First-principles data

[SCAN] C40 NbSi2 (P6222), Ta substituting for Nb, 16.7% Ta: density of states N(E) averaged over approximately EF ± 0.4 eV = 0.302 states/eV per atom
[r2SCAN+SOC] rhombohedral Li6AgZn (R-3m), neutral lithium on the silver site (Li_Ag), supercell of 32 atoms: density of states N(E) averaged over approximately EF ± 0.4 eV = 0.397 states/eV per atom
[rSCAN] marcasite iron ditelluride (Pnnm), antimony substituting for tellurium (Sb_Te), substitution level 1/16: density of states N(E) averaged over approximately EF ± 0.4 eV = 0.217 states/eV per atom
[optB88-vdW] Pt4Se5Te3 (P3m1): density of states N(E) averaged over approximately EF ± 0.4 eV = 0.322 states/eV per atom
[r2SCAN+rVV10] tetragonal Sn3Ge (P-4m2): density of states N(E) averaged over approximately EF ± 0.4 eV = 0.067 states/eV per atom, mixing energy relative to Ge and Sn in the Fd-3m structure = 38.76 meV atom⁻¹
[DFT-PBE] MnCo4Ni3 (P-4m2): density of states N(E) averaged over approximately EF ± 0.4 eV = 1.217 states/eV per atom, DOS spin polarization near EF = -41.00 %, maximum site-projected spin moment = 3.030 μB
[r2SCAN+SOC] rhombohedral TaNb3C3 (R3m), titanium substituting for niobium (Ti_Nb) (site 2 of 3), biaxially strained by +1.5% in the ordered crystal's own (0001) plane, 1 out of 12: density of states N(E) averaged over approximately EF ± 0.4 eV = 0.403 states/eV per atom
[DFT-PBEsol] trigonal NbTiAl10 (P312), tin substituting for aluminum (Sn_Al) (site 2 of 5), substitution level 1/30: density of states N(E) averaged over approximately EF ± 0.4 eV = 0.576 states/eV per atom